Calculated properties

According to revPBE, neutral interstitial Rb in BiRbTe2 (P63/mmc) (32-atom cell, from the pure elements) (remark: doubtful: it includes the strain energy of another functional's geometry) has an energy of formation of 1.41 eV. According to LDA, the (11-20) face of AlGaPSb (R3m) (4.1 Å film) has an E_vac − E_CBM of 3.89 eV. According to PBEsol, the (100) surface of WMo3N2 (Imm2) (4.2 Å film) has a γ_surf of 2.31 J m⁻². When Pd (Fm-3m) is measured, the work function is 5 eV (polycrystal, outgassed and annealed at high temperature in high vacuum). At the revPBE level, the (10-10) surface of hcp Pd (P63/mmc) (19.2 Å film) shows a WF of 5.02 eV. According to PBEsol, FeCoB2 (Pmn21) has a heat of formation of -0.45 eV/atom. According to r2SCAN, Zn substituting for Si (site 4 of 4) in HfTiIr2Si4 (Pm) (under +2% of biaxial strain in the (001) plane (on the ordered crystal's own axes), 6.25% Zn) has a DOS near EF (about ±0.4 eV) of 0.448 states/eV per atom. In experiments on In (I4/mmm), the mean surface energy is 0.63 J/m² (generally measured just below melting point). According to PET-OMAD-S (machine-learned potential), the (110) face of indium (Fm-3m) (6.8 Å film) has a γ_surf of 0.49 J m⁻². According to HSE06@PBE, a sheet of InTe (P63/mmc) (1 layer) has an E_vac − E_CBM of 3.58 eV. At the r2SCAN level, Al incorporated on the Cd sublattice in a sheet of cadmium(II) iodide (under +2.25% of biaxial strain in its plane, 25% Al) shows a maximum spin magnetic moment on a single atom of 0.287 μ_B. At the r2SCAN level, the (11-20) face of AgAl2Ni (R3m) (8.6 Å film) (remark: doubtful) shows a DOS near EF (about ±0.2 eV) of 0.557 states/eV per atom. According to rev-vdW-DF2, the (010) face of GeO4Sn (Cmmm) (6.6 Å film) (remark: doubtful: it includes the strain energy of another functional's geometry) has a γ_surf of 1.14 J m⁻². According to PBEsol, the (001) face of Cl3FeK (Pnma) (21.3 Å film) has a maximum spin magnetic moment on a single atom of 3.419 μ_B. At the TPSS level, VMoNi4 (C2/m) shows a calculated bandgap of 0.00 eV. At the RPBE+D3 level, tetralithium orthosilicate (Cmcm) shows a calculated bandgap of 5.60 eV. According to PBE, the (11-20) face of CoCu (P-6m2) (3.7 Å film) has a ⟨dNN⟩ of 2.357 angstrom, a vertical distance between the film's topmost and bottommost nuclei of 2.483 angstrom and a min. internuclear distance of 2.163 angstrom. According to PBEsol, neutral Li in an interstitial position in GeO8SiSn2 (C2) (24-atom cell, from the pure elements) (remark: doubtful: it relaxed to a cell whose proportions differ from the given one's by over 8%) has an energy of formation of -0.11 eV.